orthorhombic hafnium disilicide in Cmcm, #63, free-standing [001] nanowire (d = 1.3 nm), 30 atoms per repeat, as Hf10Si20, 300 K, current along the wire
functional: r2SCAN
remark: not checked against measurements
ballistic conductance: 5.94 G₀
conductance per unit cross-section in the ballistic limit: 0.345 ×10¹⁵ S/m²
specific ballistic conductance (G/A) divided by its bulk value: 0.826
(σ/τ)/(σ/τ)_bulk at equal constant τ: 0.432